[r2SCAN+DMFT at 600 K with a fixed double counting] YCo3 (R-3m): relative resistivity variation (assumed scattering rate 1/τ → 0.1/τ) = 43 %, κel (DMFT, PM phase, T = 600 K) = 14.5 W/(m K)
[r2SCAN, with independent particles] Sc2Os5B4 (Pbam), gap: HSE06: layer thickness d (OD = 3, λ = 193 nm) = 41 nm, n_film(193 nm) = 2.16, k_film(193 nm) = 2.54
[r2SCAN+rVV10] BaSi6N8 (Imm2), (101) surface: surface formation energy = 2.36 J/m^2
[r2SCAN] Ba2SrWO6 (C2/m), (31-1) slab: ionisation energy = 5.32 eV
[r2SCAN] HfZrO (Pmn21): computed bandgap energy = 0.00 eV
[r2SCAN] Sr2ScTaO6 (P21/c): volume per atom = 13.1 Å³ per atom
[optB86b-vdW] SrTl2 (P63/mmc): magnetization M = 0.00 Bohr magnetons per atom
[r2SCAN] MgPt5As (P4/mmm): magnetization M = 0.00 Bohr magnetons per atom
[r2SCAN] Rh2In5 (P63/mmc): middle principal plasma frequency normalised by the highest = 1, solar absorptance αs (flat surface) = 44 %, plasmonic quality factor −ε1/ε2 at 1064 nm = 0.00, reflectance at 1064 nm = 59 %, 1064 nm reflectivity contrast between light polarizations = 5 points
[r2SCAN+rVV10] Cu2BeSiTe4 (I-4): volume per atom = 24.8 Å³ per atom
[r2SCANh] Ca4Ta2O9 (P-3c1): E_form = -3.34 eV/atom
[AMSET without the carriers' screening of phonons (r2SCAN's bands fitted to HSE06's, with spin-orbit coupling)] CsLaZnTe3 (Cmcm): μe (AMSET, 300 K) = 16 cm²/Vs, maximum n-type power factor at room temperature (AMSET) = 3.5 μW/(cm K²), AMSET thermopower at n = 10¹⁹ cm⁻³ and T = 300 K = -301 uV/K, peak n-type ZT at room temperature with an assumed lattice thermal conductivity = 0.10, AMSET electron mobility along the second-best axis at room temperature = 9 cm²/Vs, polar optical phonon scattering rate of electrons in the pure crystal at room temperature = 187.8 per ps
[r2SCAN+U] LiMnVF6 (P321) (remark: the magnetic order is undecided): magnetization M = 0.33 Bohr magnetons per atom
[r2SCAN] ThMg (P4/nmm): magnetization M = 0.00 Bohr magnetons per atom
[anisotropic Eliashberg theory in r2SCAN] TaSiAs (P4/nmm): Tc within anisotropic Migdal-Eliashberg theory at the r2SCAN level = 0.0 K
[r2SCAN+U] Bi2Fe4O9 (Pbam), gap: own, wavelength: 700, thickness: 200: computed absorption onset offset E_onset − Eg = 0.14 eV, computed EP at the smallest direct gap = 0.02 eV, index of refraction n for 700 nm light = 2.42, birefringence at a wavelength of 700 nm = 0.068
[Boltzmann equation in r2SCAN+rVV10] HgGaSbTe (R3m) (remark: without scattering by electrons): ratio of κL in the most conductive direction to that in the least conductive at room temperature (Boltzmann transport, r²SCAN) = 1.75, smallest eigenvalue of the κL tensor at room temperature (r2SCAN-BTE) = 1.23 W/(m K), r2SCAN BTE lattice thermal conductivity at room temperature, averaged over x, y and z = 1.85 W/(m K)
[r2SCAN] ThAgSn2 (I4/mmm): E_form = -0.43 eV/atom
[r2SCAN] V5Ge (P42/mmc), wavelength: 633, thickness: 10: spectrally averaged (400–700 nm) volume-normalised absorption of a small nanosphere in water = 10.8 μm² per μm³, spectrally averaged (700–1350 nm) volume-normalised absorption of a small nanosphere in water = 3.4 μm² per μm³, mean interband contribution to Im ε between 800 and 2500 nm = 65.1
[r2SCAN] Mg4TeSe2S (Pmn21), temperature: 300: r2SCAN Boltzmann-transport lattice thermal conductivity κl along the best-conducting direction at room temperature = 8.63 W/(m K), isotopically pure average lattice thermal conductivity at room temperature (r2SCAN, BTE) = 8.16 W/(m K), fractional four-phonon contribution to the inverse lifetime of heat-carrying phonons at room temperature from Boltzmann transport theory at the r2SCAN level = 9.6 %, phonon mean free path at 50% cumulative lattice thermal conductivity at room temperature (BTE, r2SCAN) = 131.3 nm, aa component of the lattice thermal conductivity tensor at room temperature (BTE with r2SCAN force constants) = 7.85 W/(m K), κL along b at room temperature (r2SCAN, phonon BTE) = 6.99 W/(m K)
[G0W0 from r2SCAN (with r2SCAN's spin-orbit coupling added)] NaZnAs (P4/nmm): computed G0W0+SOC direct band gap = 1.29 eV, computed minimum direct gap minus fundamental gap from G0W0 with spin-orbit coupling = 0.00 eV
[ensemble Monte Carlo (on r2SCAN's valleys corrected by HSE06, with an input set by hand)] Sr3GaN3 (P63/m), bands: hse06, direction: fastest, kelvin: 300, field: 300, length: 50, alpha: 2.28 (remark: with an input chosen by hand): average electron velocity over the first 50 nm at 300 kV/cm = 2.06 10⁷ cm/s, Monte Carlo electron mobility along the field = 350 cm²/Vs
[HSE06] alpha-hafnium tungstate: magnetization M = 0.00 Bohr magnetons per atom
[r2SCAN+rVV10] Ti4NbIn3 (P4/mmm): elastic shear modulus = 59 GPa, Young's modulus E = 152 GPa